{"formula": "Cu₂Sr₂SSeF₂", "sg": "P4mm", "case": "neutral Cu_Se, simulation box of 32 atoms", "xc": "r2SCAN+D3(BJ)", "calculated gap between the highest occupied and lowest unoccupied levels [eV]": 0.000}